DFT results

[TASK] Bi2Sb2S3Te3 (P2/m, no. 10), 2D form, 3 layers thick: ionization potential = 5.00 eV
[HSE06 hybrid DFT] β1-potassium hexafluorouranate(IV), (10-10) slab, 22.7 Å thick film: ionization potential = 5.02 eV
[HSE06 hybrid DFT] Ba2CdAsBi(100) surface (Cmc2_1, no. 36), 7.1 Å thick film: ionization potential = 3.67 eV
[HSE03] Ag3PTe4 (Pmn21), (100) surface, 17.3 Å film: ionization potential = 4.82 eV